DFT results

r2SCAN+rVV10 with HSE06 band edges predicts that MoTe₂(0001) (P6₃/mmc) covered by BN(110) (F-43m), lattice match 2 has a valence-band edge of BN above that of MoTe₂ of -2.92 eV and a conduction-band edge of BN above that of MoTe₂ of 1.67 eV.
r2SCAN+rVV10 with HSE06 band edges predicts that CdBr2 on BiBrTe (remark: this method failed a lab check: barrier for holes) has a valence-band edge of BiBrTe above that of CdBr₂ of 1.99 eV.
r2SCAN+rVV10 with HSE06 band edges predicts that P42/mnm TiO2(101) on Pnma MgB4(001), fit 3 has a valence-band edge of TiO₂ above that of MgB₄ of -2.82 eV and a conduction-band edge of TiO₂ above that of MgB₄ of -0.123 eV.
r2SCAN+rVV10 with HSE06 band edges gives MoS₂(0001) (P6₃/mmc) covered by MoP(0001) (P-6m2) (remark: this method failed a lab check: a barrier's change between two metals on one substrate) an electron injection barrier of 0.570 eV and a hole injection barrier of 0.876 eV.
r2SCAN predicts that MoNiP in P-62m, hexagonal has a density of 8.47 g/cm³, a formation energy ΔE_cp relative to the most competing phases of -43 meV atom⁻¹, an E_coh of 5.14 eV/atom and a density of states at the Fermi energy of 0.79 per eV per atom. As measured, MoNiP (P-62m) has a density of 8.26 g/cm³ (ordered Fe2P (C22) type, measured density).
r2SCAN+rVV10 with HSE06 band edges predicts that InGaN₂(100) (Pmc2₁) [wurtzite (11-20)] covered by KNbO₃(100) (Amm2) has a valence-band edge of KNbO₃ above that of InGaN₂ of -1.84 eV and a conduction-band edge of KNbO₃ above that of InGaN₂ of -0.142 eV.
r2SCAN+rVV10 predicts that the Fe(110) (Im-3m)/CuInTe₂(110) (I-42d) interface has a smallest cross-interface atomic separation of 2.49 Å and a dipole potential step across the interface of 0.446 eV.
r2SCAN+rVV10 gives 1L GeSe in contact with TiC(100) (remark: the sheet didn't stay whole) a rigid work of separation of 0.847 J/m^2, an equilibrium interlayer distance d_eq of 2.85 Å, a work function Φ of the contact of 4.64 eV and a ΔE_vac on adding the sheet of 0.362 eV.
r2SCAN+rVV10 predicts that the Pt(100) (Fm-3m)/Zn₂SnO₄(001) (Imma) [spinel (100)] interface (remark: this method failed a lab check: work of separation) has a W_sep of 1.92 J/m^2.
r2SCAN+rVV10 with HSE06 band edges predicts that Pt(111) on CeO₂(111) has an electron injection barrier of 0.950 eV.
r2SCAN+rVV10 with HSE06 band edges gives CdZnTe₂(100) (P-4m2) [zincblende (110)] covered by Sr₂PdO₃(001) (Immm) a valence-band edge of Sr₂PdO₃ above that of CdZnTe₂ of -0.567 eV and a conduction-band edge of Sr₂PdO₃ above that of CdZnTe₂ of -0.0668 eV.
HSE06 with spin-orbit coupling where it matters, at 300 K gives BaCaGeS4 in P21/m an electron density-of-states effective mass (HSE06) of 0.82 m_0.
r2SCAN with hybrid band edges gives amorphous Ca2Y2O5 on 4H-SiC (remark: a learned potential made the glass; this method failed a lab check: barrier for electrons) a conduction band offset (CBO, barrier for electrons) of -0.136 eV.
r2SCAN+rVV10 with HSE06 band edges gives La₂O₃(110) (Ia-3) covered by Pb(110) (Fm-3m) (remark: this method failed a lab check: a barrier's change between two metals on one substrate) an electron injection barrier of 1.76 eV and a hole injection barrier of 3.15 eV.
r2SCAN+rVV10 gives CuScSe₂ in C2/m, monoclinic an adhesion energy per unit area on Ag(001) calculated with r2SCAN+rVV10 of 0.78 J/m^2, an interfacial energy γ with the silver (001) surface calculated using r2SCAN+rVV10 of 0.92 J/m^2 and a wetting ratio W_ad/2γ with Ag(001) (r²SCAN+rVV10) of 0.30.
r2SCAN+rVV10 with HSE06 band edges gives Nb(110) on polar orthorhombic hafnia-structured ZrO₂(110) an electron injection barrier of 1.48 eV.
r2SCAN+rVV10 with HSE06 band edges predicts that P-3m1 CaI2(0001) on Pnma SrCaSi(100) has a valence-band edge of CaI₂ above that of SrCaSi of -3.72 eV and a conduction-band edge of CaI₂ above that of SrCaSi of -0.285 eV.
r2SCAN predicts that IrY deposited on a-Al₂O₃ (remark: a learned potential made the glass) has a vacuum work function of the separated metal slab of 2.83 eV and an unrelaxed work of adhesion of 2.67 J/m^2.
r2SCAN+rVV10 with HSE06 band edges gives CaGe₂O₅(10-1) (P-1) covered by ScPO₄(110) (I4₁/amd) a valence-band edge of ScPO₄ above that of CaGe₂O₅ of -0.131 eV and a conduction-band edge of ScPO₄ above that of CaGe₂O₅ of 1.91 eV.
r2SCAN+rVV10 with HSE06 band edges gives CaCd₂Sb₂(0001) (P-3m1) covered by BaO(100) (Fm-3m) a valence-band edge of BaO above that of CaCd₂Sb₂ of -2.51 eV and a conduction-band edge of BaO above that of CaCd₂Sb₂ of 0.137 eV.
r2SCAN+rVV10 gives 1L SnS₂ in contact with ZrN(100) (remark: the sheet didn't stay whole) a rigid work of separation of 2.54 J/m^2, an equilibrium interlayer distance d_eq of 2.58 Å, a work function Φ of the contact of 2.16 eV and a ΔE_vac on adding the sheet of 2.90 eV.
r2SCAN+rVV10 predicts that the PtSi(011) (Pnma)/B₂O₃(01-11) (P3₁21) interface (remark: this method failed a lab check: work of separation) has a W_sep of 0.454 J/m^2.
r2SCAN+rVV10 predicts that the Pt(110) (Fm-3m)/HfSiO₄(101) (I4₁/amd) interface, lattice match 2 (remark: this method failed a lab check: work of separation) has a W_sep of 1.46 J/m^2.
r2SCAN+rVV10 gives I41/amd YSi2(001) on Fm-3m Cs2PtCl6(110) a smallest cross-interface atomic separation of 2.72 Å and a dipole potential step across the interface of -0.679 eV.
r2SCAN+rVV10 predicts that the NiSb(10-10) (P6₃/mmc)/ZrS₂(0001) (P-3m1) interface has a smallest cross-interface atomic separation of 2.95 Å and a dipole potential step across the interface of -0.676 eV.
r2SCAN+rVV10 with HSE06 band edges predicts that the 2D heterostructure GeH/SnSe₂ (remark: unreliable, as it has next to no gap) has a conduction-band edge of GeH above that of SnSe₂ of 1.56 eV.
r2SCAN+rVV10 with HSE06 band edges gives Cmcm HfGe2(010) on R3m MoS2(0001) (remark: this method failed a lab check: a barrier's change between two metals on one substrate) an electron injection barrier of 0.397 eV and a hole injection barrier of 1.01 eV.
r2SCAN+rVV10 gives 1L ZrS₂ in contact with PdBi₂ a rigid work of separation of 0.441 J/m^2, an equilibrium interlayer distance d_eq of 3.17 Å, a work function Φ of the contact of 3.81 eV and a ΔE_vac on adding the sheet of 1.46 eV.
r2SCAN gives Sc₃Mo deposited on a-ZrO₂ (remark: a learned potential made the glass) a vacuum work function of the separated metal slab of 3.17 eV and an unrelaxed work of adhesion of 4.47 J/m^2.
r2SCAN+rVV10 predicts that Pm-3m PrMg(110) on R-3m MgAl2Se4(0001) (remark: this method failed a lab check: work of separation) has a W_sep of 0.434 J/m^2.
r2SCAN+rVV10 gives the Sr₃SiO₅(110) (P4/ncc)/SiO₂(10-10) (P3₂21) interface a smallest cross-interface atomic separation of 1.58 Å.
r2SCAN+rVV10 with HSE06 band edges gives R-3m Sb2Te2Se(0001) on Pbca HfO2(010) a valence-band edge of Sb₂Te₂Se above that of HfO₂ of 3.24 eV and a conduction-band edge of Sb₂Te₂Se above that of HfO₂ of -2.56 eV.